Simulation summary

## Pd5GeP in P4/mmm
PBEsol results
bulk modulus B$_{0}$: 190 GPa

## GdLiMg$_{2}$ in I4/mmm, No. 139
TASK results
magnetic moment: 0.00 μB/atom